Simulation summary

| crystal | space group | functional | states at the Fermi level [per eV per atom] |
|---|---|---|---|
| PdCa₂ | I4/mcm | DFT (r2SCAN) | 0.57 |
| Ga₂Y₅Sb₂ | Cmce | r2SCAN+rVV10 | 0.34 |
| FeScC | C2/m | DFT (r2SCAN) | 0.40 |
| Mg8In3Ga2 | Cmmm | DFT (r2SCAN) | 0.28 |